amorphous InZnO_x (In/Zn = 1/2), In atom (bonded to 6 O at 2.18 to 2.38 Å), pristine, quenched model 1
functional: LAK on r2SCAN geometries
remark: such values missed their lab check, which had only other elements; a learned potential made the glass
quadrupole coupling C_Q of ¹¹⁵In: 89 MHz

amorphous In-Ga-Zn oxide (In:Ga:Zn = 3:1:2), In atom (bonded to 5 O at 2.08 to 2.19 Å), defect-free, quenched sample 6
functional: r²SCAN
remark: such values missed their lab check, which had only other elements; a learned potential made the glass
quadrupole coupling C_Q of ¹¹⁵In: 127 MHz
field-gradient asymmetry η: 0.55

amorphous InGaZnO$_4$ cooled from the melt at 3 K/ps, In atom (bonded to 6 O; 3.92 Å from the defect) at an O vacancy (charge +2; the missing O was bonded to 3 In; nearest metals In at 1.9 Å, In at 2.3 Å, In at 2.3 Å, Ga at 3.0 Å and Ga at 3.5 Å)
functional: HSE06 on r2SCAN geometries
remark: such values missed their lab check, which had only other elements; a learned potential made the glass; the sign means little, as η is near 1
quadrupole coupling C_Q of ¹¹⁵In: -211 MHz

amorphous InZnO_x (In/Zn = 1/1), In atom (bonded to 5 O and 1 H; to 5 O without the defect; 2.09 Å from the defect) at interstitial H (charge -1; as H on metal; nearest metals Zn at 1.6 Å, In at 2.1 Å, In at 2.3 Å, Zn at 2.6 Å and Zn at 3.1 Å)
functional: LAK on r2SCAN geometries
remark: such values missed their lab check, which had only other elements; a learned potential made the glass; usually not the lowest form at this charge; includes a lasting rearrangement of the glass
quadrupole coupling C_Q of ¹¹⁵In: 246 MHz

a-InGaZnO (In:Ga:Zn = 1:1:2), In atom (bonded to 5 O and 1 H; to 5 O without the defect; 1.95 Å from the defect) at an O vacancy holding one H (charge +1; as H on metal; the missing O was bonded to 1 In and 2 Zn; nearest metals Zn at 1.8 Å, In at 2.0 Å, Zn at 2.8 Å, Zn at 2.9 Å and Zn at 3.0 Å)
functional: HSE06 on r2SCAN geometries
remark: such values missed their lab check, which had only other elements; a learned potential made the glass
quadrupole coupling C_Q of ¹¹⁵In: 265 MHz

amorphous In$_2$O$_3$, In atom (with a share of the trapped electrons; neighbours O at 2.14, 2.22, 2.23, 2.25 and 2.32 Å; nearest metal In at 2.94 Å; 2.48 Å from the defect) at interstitial H (charge -1; as a hydroxyl; nearest metals In at 2.5 Å, In at 2.5 Å, In at 2.6 Å, In at 2.8 Å and In at 2.8 Å)
functional: HSE06 on r2SCAN geometries
remark: such values missed their lab check, which had only other elements; a learned potential made the glass; it may ionize in a larger cell; metals trap two of the electrons, and in HSE06 such forms are almost never as stable as charge +1; includes a lasting rearrangement of the glass
quadrupole coupling C_Q of ¹¹⁵In: 205 MHz
field-gradient asymmetry η: 0.09

amorphous InGaO_x (In/Ga = 3/1), In atom (with a share of the trapped electrons; neighbours O at 2.11, 2.12 and 2.13 Å; nearest metal Ga at 2.59 Å; 3.33 Å from the defect) at interstitial H (charge -1; as a hydroxyl; nearest metals Ga at 2.5 Å, In at 2.6 Å, In at 2.9 Å, Ga at 3.0 Å and In at 3.1 Å)
functional: HSE06 on r2SCAN geometries
remark: such values missed their lab check, which had only other elements; a learned potential made the glass; metals trap two of the electrons, and in HSE06 such forms are almost never as stable as charge +1
quadrupole coupling C_Q of ¹¹⁵In: -427 MHz
field-gradient asymmetry η: 0.15

amorphous In-Ga oxide (In:Ga = 2:1), In atom (bonded to 6 O at 2.10 to 2.43 Å) (the higher in coupling of 2 such), defect-free, quenched sample 1
functional: HSE06 on r2SCAN geometries
remark: such values missed their lab check, which had only other elements; a learned potential made the glass
quadrupole coupling C_Q of ¹¹⁵In: -179 MHz

a-InGaZnO (In:Ga:Zn = 10:1:1), In atom (bonded to 6 O; 3.32 Å from the defect) at interstitial H (charge -1; as a hydroxyl; nearest metals Zn at 2.5 Å, In at 2.6 Å, In at 2.6 Å, In at 3.0 Å and In at 3.3 Å)
functional: r²SCAN
remark: such values missed their lab check, which had only other elements; a learned potential made the glass; it may ionize in a larger cell; metals trap two of the electrons, and in HSE06 such forms are almost never as stable as charge +1; the sign means little, as η is near 1
quadrupole coupling C_Q of ¹¹⁵In: 196 MHz
field-gradient asymmetry η: 0.91

a-InGaZnO (In:Ga:Zn = 2:1:1), In atom (bonded to 5 O; 3.40 Å from the defect) at interstitial H (charge -1; as H on metal; nearest metals In at 1.7 Å, In at 2.1 Å, Zn at 2.5 Å, In at 3.2 Å and In at 3.4 Å)
functional: r²SCAN
remark: such values missed their lab check, which had only other elements; a learned potential made the glass; usually not the lowest form at this charge; includes a lasting rearrangement of the glass
quadrupole coupling C_Q of ¹¹⁵In: 121 MHz
field-gradient asymmetry η: 0.22

a-InGaZnO (In:Ga:Zn = 4:2:3), In atom (with a share of the trapped electrons; neighbours O at 2.13, 2.18, 2.19 and 2.32 Å; nearest metal In at 2.72 Å; 3.2 Å from the defect) at interstitial H (charge -1; as a hydroxyl; nearest metals Zn at 2.4 Å, Ga at 2.5 Å, Zn at 3.0 Å, In at 3.2 Å and Ga at 3.3 Å)
functional: LAK on r2SCAN geometries
remark: such values missed their lab check, which had only other elements; a learned potential made the glass; it may ionize in a larger cell; metals trap two of the electrons, and in HSE06 such forms are almost never as stable as charge +1; includes a lasting rearrangement of the glass
quadrupole coupling C_Q of ¹¹⁵In: 352 MHz
field-gradient asymmetry η: 0.87

amorphous In-Ga-Zn oxide (In:Ga:Zn = 1:1:4), In atom (with a share of the trapped electrons; neighbours O at 2.06, 2.21, 2.29 and 2.31 Å; nearest metal Zn at 2.61 Å; 2.68 Å from the defect) at interstitial H (charge -1; as a hydroxyl; nearest metals Zn at 2.4 Å, Zn at 2.6 Å, Zn at 2.6 Å, Ga at 2.7 Å and In at 2.7 Å)
functional: r²SCAN
remark: such values missed their lab check, which had only other elements; a learned potential made the glass; the structure isn't a minimum in HSE06; it may ionize in a larger cell; metals trap two of the electrons, and in HSE06 such forms are almost never as stable as charge +1
quadrupole coupling C_Q of ¹¹⁵In: -351 MHz
field-gradient asymmetry η: 0.38